Calculated properties

formula	case	method	remark	lg θ$_{eq}$ for molecular adsorption at 250 °C, with no reactions considered
clean Ru(0001) surface	(cyclopentadienyl)tris(dimethylamido)hafnium adsorbed on a full inhibitor layer of acetic acid (bound by AcOH → C2H3O2* + ½ H2; 7.6 per nm²), less one molecule per cell,, 1.57 nm² cell, gas at 10 Pa	transition-state theory on r2SCAN+rVV10	not checked against measurements; with estimated vibrations	-9.8
amorphous Si$_3$N$_4$ surface with 4.3 NH$_2$ nm⁻² and 4.3 NH nm⁻²	trichloro(cyclopentadienyl)hafnium adsorbed on a full inhibitor layer of acetylacetone (enol) (bound by Hacac + NH2* → C5H7O2* + NH3; 3.4 per nm²), less one molecule per cell,, 1.16 nm² cell, gas at 10 Pa	transition-state theory on r2SCAN+rVV10	not checked against measurements; one patch of a glass that a learned potential made; the slab has a lower form; with estimated vibrations	-6.8
amorphous SiO$_2$ with 4.1 OH/nm²	(dimethylamino)trimethylsilane adsorbed, 1.45 nm² cell, gas at 10 Pa	transition-state theory on rev-vdW-DF2//r2SCAN+rVV10	not checked against measurements; one patch of a glass that a learned potential made; the slab has a lower form	-4.7
bare W(110)	tetraisopropoxohafnium adsorbed on a full inhibitor layer of bis(dimethylamino)dimethylsilane (bound by SiMe2(NMe2)2 → SiC4H12N* + C2H6N*; 1.3 per nm²), less one molecule per cell,, 1.48 nm² cell, gas at 10 Pa	transition-state theory on optB88-vdW//r2SCAN+rVV10	not checked against measurements; with estimated vibrations	0.0
clean Cu(111) surface	tetrakis(dimethylamido)hafnium adsorbed on a full inhibitor layer of methanethiol (bound by MeSH → CH3S* + ½ H2; 6.1 per nm²), 1.48 nm² cell, gas at 10 Pa	transition-state theory on rev-vdW-DF2//r2SCAN+rVV10	not checked against measurements; with estimated vibrations	-10.4
amorphous HfO$_2$ with 6.7 OH/nm²	MoO2Cl2 adsorbed, 1.19 nm² cell, gas at 10 Pa	transition-state theory on HSE06-D3(BJ)//r2SCAN+rVV10	not checked against measurements; one patch of a glass that a learned potential made	0.0
bare TiN(100) slab	bis(ethylcyclopentadienyl)ruthenium adsorbed on a full inhibitor layer of bis(dimethylamino)dimethylsilane (bound by SiMe2(NMe2)2 → SiC4H12N* + C2H6N*; 1.1 per nm²), less one molecule per cell,, 1.78 nm² cell, gas at 10 Pa	transition-state theory on rev-vdW-DF2//r2SCAN+rVV10	not checked against measurements; with estimated vibrations	-6.1
amorphous TiO2 with 4.1 OH per nm²	pyridine adsorbed, 1.46 nm² cell, gas at 10 Pa	transition-state theory on HSE06-D3(BJ)//r2SCAN+rVV10	not checked against measurements; one patch of a glass that a learned potential made	-0.4
amorphous Al$_2$O$_3$ with 7.2 OH/nm²	isopropoxodimethylaluminium adsorbed, 1.11 nm² cell, gas at 10 Pa	transition-state theory on ωB97M-V//r2SCAN+rVV10	not checked against measurements; includes a surface proton's move; one patch of a glass that a learned potential made; the slab has a lower form	0.0